Calculated properties

Crystal & Case & Method & Remark & Transition level above valence band of amorphous In2O3 (+2/0) [eV] \\
\hline
V_O with H and F added, near the amorphous HfO$_2$/amorphous In$_2$O$_3$ interface & 0.6 Å into the amorphous In2O3 from interface 1 & hybrid DFT (HSE06) & one site in one model; one charge is only metastable; the glass itself may hold the carrier; its depth differs with its charge; this method missed its lab check & 2.97 \\